1. ZrSnS4, neutral Zr vacancy (V_Zr) in a sheet, 36-atom cell, from the pure elements: r²SCAN defect formation energy 7.33 eV
2. Pd12CuSn6 (space group R-3, #148), neutral N in an interstitial position (N_i), 38-atom cell, from the pure elements: SevenNet-l3i5 (machine-learned potential) defect formation energy 1.67 eV
3. HfCo2 (space group Fd-3m), neutral Co vacancy, 24-atom cell, Hf-rich: PBEsol (remark: doubtful: the cells may differ in a second way, such as a distortion that only some of them made, so their differences needn't come from the stated change) defect formation energy 1.96 eV
4. TiPtS4 (space group P-3m1), neutral Ti-on-Pt antisite, 36-atom cell, from the pure elements: HSE06+D3(BJ) (remark: doubtful: it includes the strain energy of another functional's geometry) defect formation energy -2.54 eV
5. Sc3Ni4Ge2Si2 (space group Immm, #71), neutral Ge antisite on the Si site (Ge_Si), 33-atom cell, from the pure elements: PET-OMat-S (machine-learned potential) defect formation energy 0.44 eV
6. LuAl3C3 (space group P63/mmc, #194), neutral Al vacancy (V_Al) (3-fold site), 56-atom cell, from the pure elements: optB88-vdW (remark: doubtful: it includes the strain energy of another functional's geometry) defect formation energy 5.24 eV
7. NbW3S6Se2 (space group P-6m2, #187), neutral S vacancy (V_S) (site 1 of 3), 36-atom cell, from the pure elements: r2SCAN+rVV10 defect formation energy 3.79 eV
8. Sr2AuIn3 (space group Cm, #8), neutral In vacancy (V_In) (site 2 of 3), 24-atom cell, from the pure elements: r²SCAN defect formation energy 1.53 eV
9. Ga5Al2As6Sb (space group Cm, #8), neutral Ga antisite on the Al site (Ga_Al) (next to 4 As), 42-atom cell, from the pure elements: HSE06 defect formation energy 0.33 eV
10. BaHf4S8 (space group R-3m), neutral Hf vacancy (site 1 of 2), 26-atom cell, from the pure elements: MACE-MPA-0 (machine-learned potential) defect formation energy 5.00 eV
11. ScMoO4F (space group C2/m, #12), neutral F self-interstitial (F_i), 28-atom cell, from the pure elements: LDA (remark: doubtful: it includes the strain energy of another functional's geometry) defect formation energy -0.68 eV
12. BaPtN (space group P42/mmc, #131), neutral O in an interstitial position (O_i), 24-atom cell, from the pure elements: MACE-MPA-0 (machine-learned potential) defect formation energy -1.86 eV